{"formula": "cubic Ti4Co9Al3", "sg": "Pm-3m", "case": "interstitial H atom", "xc": "r2SCAN meta-GGA", "binding energy E_b of one inserted H atom [eV]": 0.03, "relaxation volume Ω_rel of an interstitial hydrogen atom [Å3]": 0.9, "net spin moment change of the simulation cell after inserting one hydrogen atom [μ_B]": -2.08}
{"formula": "ScZrPd", "sg": "P4/nmm", "case": "interstitial H", "xc": "r2SCAN meta-GGA", "binding energy E_b of one inserted H atom [eV]": 1.07, "relaxation volume Ω_rel of an interstitial hydrogen atom [Å3]": 2.2, "net spin moment change of the simulation cell after inserting one hydrogen atom [μ_B]": -0.74}
{"formula": "tetragonal CaYPt2", "sg": "P4/mmm", "case": "interstitial H atom", "xc": "r2SCAN meta-GGA", "binding energy E_b of one inserted H atom [eV]": 0.38, "relaxation volume Ω_rel of an interstitial hydrogen atom [Å3]": 3.0, "net spin moment change of the simulation cell after inserting one hydrogen atom [μ_B]": 0.00}
{"formula": "orthorhombic Sc4NiSi8", "sg": "Pmm2", "case": "interstitial H atom", "xc": "r2SCAN meta-GGA", "binding energy E_b of one inserted H atom [eV]": -0.11, "relaxation volume Ω_rel of an interstitial hydrogen atom [Å3]": 5.3, "net spin moment change of the simulation cell after inserting one hydrogen atom [μ_B]": 0.00}
{"formula": "orthorhombic ScTi2NbN4", "sg": "Cmmm", "case": "interstitial H atom", "xc": "r2SCAN meta-GGA", "remark": "in a cell of 16 atoms", "binding energy E_b of one inserted H atom [eV]": -1.93, "relaxation volume Ω_rel of an interstitial hydrogen atom [Å3]": 4.6}
{"formula": "hexagonal Sc4InN3", "sg": "P63/mmc", "case": "interstitial H atom", "xc": "r2SCAN meta-GGA", "binding energy E_b of one inserted H atom [eV]": 0.07, "relaxation volume Ω_rel of an interstitial hydrogen atom [Å3]": 2.5, "net spin moment change of the simulation cell after inserting one hydrogen atom [μ_B]": 0.00}
{"formula": "cubic Zr4Cu4In3Ge", "sg": "P-43m", "case": "interstitial H atom", "xc": "r2SCAN meta-GGA", "binding energy E_b of one inserted H atom [eV]": -0.52, "relaxation volume Ω_rel of an interstitial hydrogen atom [Å3]": 1.6, "net spin moment change of the simulation cell after inserting one hydrogen atom [μ_B]": 0.00}
{"formula": "rhombohedral VSiO3", "sg": "R-3", "case": "interstitial H atom", "xc": "r2SCAN+U", "binding energy E_b of one inserted H atom [eV]": -2.67, "relaxation volume Ω_rel of an interstitial hydrogen atom [Å3]": 2.2, "net spin moment change of the simulation cell after inserting one hydrogen atom [μ_B]": 1}
{"formula": "orthorhombic Ni6IrCu", "sg": "Cmmm", "case": "interstitial H atom", "xc": "r2SCAN meta-GGA", "binding energy E_b of one inserted H atom [eV]": -0.09, "relaxation volume Ω_rel of an interstitial hydrogen atom [Å3]": 1.8, "net spin moment change of the simulation cell after inserting one hydrogen atom [μ_B]": -1.01, "total moment difference M_tot(host) − M_tot(host + one H atom) [μ_B]": 1.01}
{"formula": "tetragonal LaIr2Al9", "sg": "I41/amd", "case": "interstitial H atom", "xc": "r2SCAN meta-GGA", "binding energy E_b of one inserted H atom [eV]": -0.17, "relaxation volume Ω_rel of an interstitial hydrogen atom [Å3]": 3.7, "net spin moment change of the simulation cell after inserting one hydrogen atom [μ_B]": 0.00}
{"formula": "Co24Zn7GaN6", "sg": "R-3m", "case": "interstitial H", "xc": "r2SCAN meta-GGA", "binding energy E_b of one inserted H atom [eV]": 0.15, "relaxation volume Ω_rel of an interstitial hydrogen atom [Å3]": 0.3, "net spin moment change of the simulation cell after inserting one hydrogen atom [μ_B]": -3.3, "total moment difference M_tot(host) − M_tot(host + one H atom) [μ_B]": 3.30}
{"formula": "monoclinic Yb4ZrN4", "sg": "C2/m", "case": "interstitial H atom", "xc": "r2SCAN meta-GGA", "binding energy E_b of one inserted H atom [eV]": 1.36, "relaxation volume Ω_rel of an interstitial hydrogen atom [Å3]": -1.6, "net spin moment change of the simulation cell after inserting one hydrogen atom [μ_B]": -0.89}
{"formula": "tetragonal NiPt3Zn4", "sg": "I4/mmm", "case": "interstitial H atom", "xc": "r2SCAN meta-GGA", "binding energy E_b of one inserted H atom [eV]": -0.47, "relaxation volume Ω_rel of an interstitial hydrogen atom [Å3]": 3.8, "net spin moment change of the simulation cell after inserting one hydrogen atom [μ_B]": 0.00}
{"formula": "AuCu3-type ScGa3", "case": "interstitial H atom", "xc": "r2SCAN meta-GGA", "binding energy E_b of one inserted H atom [eV]": -0.81, "relaxation volume Ω_rel of an interstitial hydrogen atom [Å3]": 6.9, "net spin moment change of the simulation cell after inserting one hydrogen atom [μ_B]": 0.00}
{"formula": "rhombohedral NaLa4Pd15", "sg": "R-3m", "case": "interstitial H atom", "xc": "r2SCAN meta-GGA", "binding energy E_b of one inserted H atom [eV]": 0.53, "relaxation volume Ω_rel of an interstitial hydrogen atom [Å3]": 3.5, "net spin moment change of the simulation cell after inserting one hydrogen atom [μ_B]": 0.00}
{"formula": "hexagonal TiNb2B6", "sg": "P6/mmm", "case": "interstitial H atom", "xc": "r2SCAN meta-GGA", "binding energy E_b of one inserted H atom [eV]": -1.87, "relaxation volume Ω_rel of an interstitial hydrogen atom [Å3]": 2.2}
{"formula": "tetragonal PaCu2Si2", "sg": "I4/mmm", "case": "interstitial H atom", "xc": "r2SCAN meta-GGA", "binding energy E_b of one inserted H atom [eV]": -0.57, "relaxation volume Ω_rel of an interstitial hydrogen atom [Å3]": 3.0}
{"formula": "orthorhombic PdSi", "case": "interstitial H atom", "xc": "r2SCAN meta-GGA", "binding energy E_b of one inserted H atom [eV]": -1.33, "relaxation volume Ω_rel of an interstitial hydrogen atom [Å3]": 5.3, "net spin moment change of the simulation cell after inserting one hydrogen atom [μ_B]": 0.00}
{"formula": "trigonal Ni9ZnGa8", "sg": "P-31m", "case": "interstitial H atom", "xc": "r2SCAN meta-GGA", "binding energy E_b of one inserted H atom [eV]": -0.89, "relaxation volume Ω_rel of an interstitial hydrogen atom [Å3]": 3.9, "net spin moment change of the simulation cell after inserting one hydrogen atom [μ_B]": 0.00}
{"formula": "tetragonal ScHfN2", "sg": "I41/amd", "case": "interstitial H atom", "xc": "r2SCAN meta-GGA", "binding energy E_b of one inserted H atom [eV]": -1.57, "relaxation volume Ω_rel of an interstitial hydrogen atom [Å3]": 3.2, "net spin moment change of the simulation cell after inserting one hydrogen atom [μ_B]": 0.00}
{"formula": "hexagonal AcGe3", "sg": "P63/mmc", "case": "interstitial H atom", "xc": "r2SCAN meta-GGA", "binding energy E_b of one inserted H atom [eV]": -0.61, "relaxation volume Ω_rel of an interstitial hydrogen atom [Å3]": 7.2, "net spin moment change of the simulation cell after inserting one hydrogen atom [μ_B]": 0.00}
{"formula": "hexagonal Mg2Co3Ge", "sg": "P63/mmc", "case": "interstitial H atom", "xc": "r2SCAN meta-GGA", "binding energy E_b of one inserted H atom [eV]": 0.08, "relaxation volume Ω_rel of an interstitial hydrogen atom [Å3]": 3.5, "net spin moment change of the simulation cell after inserting one hydrogen atom [μ_B]": 0.74, "total moment difference M_tot(host) − M_tot(host + one H atom) [μ_B]": -0.74}
{"formula": "monoclinic NiIr3Si4", "sg": "Pm", "case": "interstitial H atom", "xc": "r2SCAN meta-GGA", "remark": "in a cell of 16 atoms", "binding energy E_b of one inserted H atom [eV]": -0.48, "relaxation volume Ω_rel of an interstitial hydrogen atom [Å3]": 3.4}
{"formula": "orthorhombic GaAl2P3", "sg": "Cmc21", "case": "interstitial H atom", "xc": "r2SCAN meta-GGA", "binding energy E_b of one inserted H atom [eV]": -1.96, "relaxation volume Ω_rel of an interstitial hydrogen atom [Å3]": 10.6, "net spin moment change of the simulation cell after inserting one hydrogen atom [μ_B]": 1}
{"formula": "B2 CoAl", "sg": "Pm-3m", "case": "interstitial H", "xc": "DFT (PBEsol)", "binding energy E_b of one inserted H atom [eV]": -0.67, "relaxation volume Ω_rel of an interstitial hydrogen atom [Å3]": 3.5, "net spin moment change of the simulation cell after inserting one hydrogen atom [μ_B]": 0.00}
{"formula": "monoclinic SrSn5As4", "sg": "P2/m", "case": "interstitial H atom", "xc": "r2SCAN meta-GGA", "binding energy E_b of one inserted H atom [eV]": -0.76, "relaxation volume Ω_rel of an interstitial hydrogen atom [Å3]": 7.8, "net spin moment change of the simulation cell after inserting one hydrogen atom [μ_B]": 0.00}
{"formula": "Fe5Ni6Ga", "sg": "P-3m1", "case": "interstitial H", "xc": "r2SCAN meta-GGA", "binding energy E_b of one inserted H atom [eV]": -0.05, "relaxation volume Ω_rel of an interstitial hydrogen atom [Å3]": 1.4, "net spin moment change of the simulation cell after inserting one hydrogen atom [μ_B]": -0.68, "total moment difference M_tot(host) − M_tot(host + one H atom) [μ_B]": 0.68}
{"formula": "MgHf4N5", "sg": "I4/m", "case": "interstitial H", "xc": "r2SCAN meta-GGA", "binding energy E_b of one inserted H atom [eV]": -1.57, "relaxation volume Ω_rel of an interstitial hydrogen atom [Å3]": 3.5, "net spin moment change of the simulation cell after inserting one hydrogen atom [μ_B]": 0.00}
{"formula": "cubic KPd2", "sg": "Fd-3m", "case": "interstitial H atom", "xc": "r2SCAN meta-GGA", "binding energy E_b of one inserted H atom [eV]": 0.66, "relaxation volume Ω_rel of an interstitial hydrogen atom [Å3]": 7.8, "net spin moment change of the simulation cell after inserting one hydrogen atom [μ_B]": 0.00}
{"formula": "MgHfZr2N4", "sg": "P4/mmm", "case": "interstitial H", "xc": "r2SCAN meta-GGA", "binding energy E_b of one inserted H atom [eV]": -1.67, "relaxation volume Ω_rel of an interstitial hydrogen atom [Å3]": 3.1, "net spin moment change of the simulation cell after inserting one hydrogen atom [μ_B]": 0.00}
{"formula": "Mn2Co3Ge", "sg": "P-3m1", "case": "interstitial H", "xc": "r2SCAN meta-GGA", "binding energy E_b of one inserted H atom [eV]": 0.00, "relaxation volume Ω_rel of an interstitial hydrogen atom [Å3]": 3.9, "net spin moment change of the simulation cell after inserting one hydrogen atom [μ_B]": 1, "total moment difference M_tot(host) − M_tot(host + one H atom) [μ_B]": -1.00}
{"formula": "half-Heusler TaIrGe", "case": "interstitial H atom", "xc": "BEEF-vdW", "remark": "in a cell of 12 atoms, may include the filling of a band", "binding energy E_b of one inserted H atom [eV]": -1.78}